Calculated properties

| Formula | Case | Functional | Remark | Result |
|---|---|---|---|---|
| indium zinc oxide (amorphous, 1 In per 5 Zn) | O atom (of those within 4 Å) whose 1s level changes most at an O vacancy (charge +2) | LAK ΔSCF on r2SCAN geometries | not checked against measurements; a learned potential made the glass; some sites include a lasting rearrangement of the glass | 1-standard-deviation spread of the O 1s XPS chemical shift over 8 sites 0.53 eV |
| gallium zinc oxide (amorphous, 1 Ga per 2 Zn) | hydroxyl's O at interstitial H (charge -1; with two electrons trapped on metals) | LAK ΔSCF on r2SCAN geometries | a learned potential made the glass; some sites may ionize in a larger cell; some sites include a lasting rearrangement of the glass; most sites are probably less stable than at charge +1 | 1-standard-deviation spread of the O 1s XPS chemical shift over 8 sites 0.62 eV |
| indium zinc oxide (amorphous, 1 In per 3 Zn) | hydroxyl's O at interstitial H (charge +1) | HSE06 ΔSCF on r2SCAN geometries | a learned potential made the glass; some sites include a lasting rearrangement of the glass | 1-standard-deviation spread of the O 1s XPS chemical shift over 15 sites 0.34 eV |
| amorphous InGaZnO4 (cooled at 270 K/ps) | hydroxyl's O at interstitial H (charge -1; with two electrons trapped on metals) | r2SCAN ΔSCF | a learned potential made the glass; some sites may ionize in a larger cell; some sites aren't minima in HSE06; most sites include a lasting rearrangement of the glass; most sites are probably less stable than at charge +1 | 1-standard-deviation spread of the O 1s XPS chemical shift over 32 sites 0.54 eV |
| amorphous mixed oxide of indium, gallium and zinc in the atomic proportions 2:1:2 | O atom (of those within 4 Å) whose 1s level changes most at interstitial H (charge -1) | LAK ΔSCF on r2SCAN geometries | not checked against measurements; a learned potential made the glass; some sites aren't minima in HSE06; some sites include a lasting rearrangement of the glass; most sites probably have a lower form | 1-standard-deviation spread of the O 1s XPS chemical shift over 16 sites 0.34 eV |
| indium zinc oxide (amorphous, 5 In per 1 Zn) | O atom (of those within 4 Å) whose 1s level changes most at an O vacancy holding one H (charge +1) | LAK ΔSCF on r2SCAN geometries | not checked against measurements; a learned potential made the glass | 1-standard-deviation spread of the O 1s XPS chemical shift over 6 sites 0.33 eV |
| amorphous Ga2O3 | O atom (of those within 4 Å) whose 1s level changes most at interstitial H (charge -1) | HSE06 ΔSCF on r2SCAN geometries | not checked against measurements; a learned potential made the glass; some sites aren't minima in HSE06; some sites include a lasting rearrangement of the glass; most sites probably have a lower form | 1-standard-deviation spread of the O 1s XPS chemical shift over 16 sites 0.56 eV |
| am-In2O3 | hydroxyl's O at an O vacancy holding two H (charge +2) | HSE06 ΔSCF on r2SCAN geometries | a learned potential made the glass | 1-standard-deviation spread of the O 1s XPS chemical shift over 4 sites 0.45 eV |
| amorphous mixed oxide of indium, gallium and zinc in the atomic proportions 1:2:1 | O atom (of those within 4 Å) whose 1s level changes most at interstitial H (charge -1) | LAK ΔSCF on r2SCAN geometries | not checked against measurements; a learned potential made the glass; most sites include a lasting rearrangement of the glass; most sites probably have a lower form | 1-standard-deviation spread of the O 1s XPS chemical shift over 15 sites 0.39 eV |
| amorphous mixed oxide of indium, gallium and zinc in the atomic proportions 5:1:6 | O atom (of those within 4 Å) whose 1s level changes most at interstitial H (charge -1) | HSE06 ΔSCF on r2SCAN geometries | not checked against measurements; a learned potential made the glass; some sites include a lasting rearrangement of the glass; most sites probably have a lower form | 1-standard-deviation spread of the O 1s XPS chemical shift over 16 sites 0.41 eV |
| amorphous mixed oxide of indium, gallium and zinc in the atomic proportions 4:1:1 | hydroxyl's O at interstitial H (charge +1) | r2SCAN ΔSCF | a learned potential made the glass; some sites aren't minima in HSE06; some sites include a lasting rearrangement of the glass | 1-standard-deviation spread of the O 1s XPS chemical shift over 16 sites 0.41 eV |
| amorphous In-Zn oxide (In:Zn = 1:1) | hydroxyl's O at an O vacancy holding two H (charge +2) | HSE06 ΔSCF on r2SCAN geometries | a learned potential made the glass; some sites aren't minima in HSE06 | 1-standard-deviation spread of the O 1s XPS chemical shift over 4 sites 0.27 eV |
| amorphous In-Ga-Zn oxide (In:Ga:Zn = 4:2:3) | hydroxyl's O at an O vacancy holding two H (charge +2) | LAK ΔSCF on r2SCAN geometries | a learned potential made the glass | 1-standard-deviation spread of the O 1s XPS chemical shift over 6 sites 0.32 eV |
| indium gallium oxide (amorphous, 1 In per 2 Ga) | hydroxyl's O at interstitial H (charge -1; with two electrons trapped on metals) | r2SCAN ΔSCF | a learned potential made the glass; some sites may ionize in a larger cell; most sites include a lasting rearrangement of the glass; most sites are probably less stable than at charge +1 | 1-standard-deviation spread of the O 1s XPS chemical shift over 8 sites 0.49 eV |
| amorphous mixed oxide of indium, gallium and zinc in the atomic proportions 5:1:3 | hydroxyl's O at interstitial H (charge -1; with two electrons trapped on metals) | HSE06 ΔSCF on r2SCAN geometries | a learned potential made the glass; most sites may ionize in a larger cell; some sites aren't minima in HSE06; most sites include a lasting rearrangement of the glass; most sites are probably less stable than at charge +1 | 1-standard-deviation spread of the O 1s XPS chemical shift over 16 sites 0.54 eV |
| amorphous mixed oxide of indium, gallium and zinc in the atomic proportions 1:3:6 | O atom (of those within 4 Å) whose 1s level changes most at an O vacancy holding one H (charge -1; with two electrons trapped on metals) | r2SCAN ΔSCF | not checked against measurements; a learned potential made the glass; some sites may ionize in a larger cell; some sites aren't minima in HSE06; some sites include a lasting rearrangement of the glass; most sites are probably less stable than at charge +1 | 1-standard-deviation spread of the O 1s XPS chemical shift over 12 sites 0.42 eV |